adsorbed copper cluster of 6 atoms on clean α-Al2O3(0001), lowest form found, unreacted with the surface by DFT-PBEsol (remark: the same calculation in r2SCAN+rVV10 missed its lab check; the flat form isn't level) → binding energy per atom against isolated adatoms (positive if bound) 1.68 eV, energy to detach one atom as an isolated adatom 2.66 eV, energy per atom relative to the bulk metal 1.19 eV, binding energy per atom against free atoms (positive if bound) 2.88 eV, energy to split into adsorbed clusters of 4 and 2 atoms 2.21 eV, energy to split into adsorbed clusters of 3 and 3 atoms 3.00 eV
2-atom Cu nucleus on a Ru(0001) substrate, lowest form found, unreacted with the surface by r²SCAN+rVV10 (remark: this method missed its lab check; the program warned about an electronic state) → binding energy per atom against isolated adatoms (positive if bound) 0.10 eV, energy to detach one atom as an isolated adatom 0.21 eV
3-atom Rh cluster on bare C54-TiSi2(001), lowest form found, including any reaction with the surface by r²SCAN+rVV10 (remark: this method missed its lab check; may include a change of the surface itself; it reacts with the surface, and a lower structure may well be missing; the thin slab distorts; the surface is metastable, as it has a lower form) → binding energy per atom against isolated adatoms (positive if bound) -0.52 eV
adsorbed iridium cluster of 4 atoms on clean GaN(10-10), lowest form found, unreacted with the surface by DFT-PBEsol (remark: the same calculation in r2SCAN+rVV10 missed its lab check; a larger cell may hold a lower, longer shape; the flat form isn't level) → binding energy per atom against isolated adatoms (positive if bound) 1.68 eV, energy to detach one atom as an isolated adatom 1.90 eV, energy per atom relative to the bulk metal 2.49 eV, binding energy per atom against free atoms (positive if bound) 5.88 eV, energy to split into adsorbed clusters of 2 and 2 atoms 1.98 eV
a 2-atom Ag cluster on Si(100)-(2×1), with one H on each dimer atom, lowest form found, unreacted with the surface by r²SCAN+rVV10 (remark: this method missed its lab check) → binding energy per atom against isolated adatoms (positive if bound) 0.40 eV, energy to detach one atom as an isolated adatom 0.80 eV, energy per atom relative to the bulk metal 1.58 eV, binding energy per atom against free atoms (positive if bound) 1.60 eV
a 3-atom Co cluster on α-cristobalite SiO2(101) with 4.9 F per nm², lowest form found, unreacted with the surface by DFT-PBEsol (remark: the same calculation in r2SCAN+rVV10 missed its lab check; rests on an intact structure that is metastable against reacting with the surface; the flat form isn't level) → binding energy per atom against isolated adatoms (positive if bound) 2.34 eV, energy to detach one atom as an isolated adatom 3.40 eV, energy per atom relative to the bulk metal 3.31 eV, binding energy per atom against free atoms (positive if bound) 2.51 eV
3-atom Co cluster on the clean buckled-dimer Ge(100)-p(2×2) surface, lowest form found, including any reaction with the surface by DFT-PBEsol (remark: the same calculation in r2SCAN+rVV10 missed its lab check; an atom lies within the surface; may include a change of the surface itself; it reacts with the surface, and a lower structure may well be missing) → binding energy per atom against isolated adatoms (positive if bound) 0.61 eV
Mg_4 on clean distorted-cubic TaN(100), lowest form found, unreacted with the surface by RPBE (remark: the same calculation in r2SCAN+rVV10 missed its lab check; a larger cell may hold a lower, longer shape; a soft, vacancy-free slab, unlike the real crystal) → binding energy per atom against isolated adatoms (positive if bound) 0.37 eV, energy to detach one atom as an isolated adatom 0.35 eV, energy per atom relative to the bulk metal 0.29 eV, binding energy per atom against free atoms (positive if bound) 1.05 eV, energy to split into adsorbed clusters of 2 and 2 atoms 0.42 eV
3-atom Mo nucleus on a Ta(110) substrate, lowest form found, unreacted with the surface by DFT-PBEsol (remark: the same calculation in r2SCAN+rVV10 missed its lab check) → binding energy per atom against isolated adatoms (positive if bound) 0.43 eV, energy to detach one atom as an isolated adatom 0.72 eV, energy per atom relative to the bulk metal 0.86 eV, binding energy per atom against free atoms (positive if bound) 6.26 eV
Cu_2 on TiN(111) with the next N plane completely substituted by O, lowest form found, unreacted with the surface by RPBE (remark: the same calculation in r2SCAN+rVV10 missed its lab check; an idealized termination) → binding energy per atom against isolated adatoms (positive if bound) 0.28 eV, energy to detach one atom as an isolated adatom 0.55 eV, energy per atom relative to the bulk metal 1.68 eV, binding energy per atom against free atoms (positive if bound) 1.36 eV
5-atom Pt nucleus on a Cu(111) substrate, lowest form found, unreacted with the surface by RPBE (remark: the same calculation in r2SCAN+rVV10 missed its lab check; a larger cell may hold a lower, longer shape) → binding energy per atom against isolated adatoms (positive if bound) 0.43 eV, energy to detach one atom as an isolated adatom 0.74 eV, energy per atom relative to the bulk metal 0.57 eV, binding energy per atom against free atoms (positive if bound) 4.26 eV, energy to split into adsorbed clusters of 3 and 2 atoms 0.73 eV
2-atom Mo nanocluster on a bare rutile TiO2(110) support, lowest form found, unreacted with the surface by rev-vdW-DF2 (remark: the same calculation in r2SCAN+rVV10 missed its lab check; depends on the slab's thickness) → binding energy per atom against isolated adatoms (positive if bound) 0.91 eV, energy to detach one atom as an isolated adatom 1.82 eV, energy per atom relative to the bulk metal 2.81 eV, binding energy per atom against free atoms (positive if bound) 3.95 eV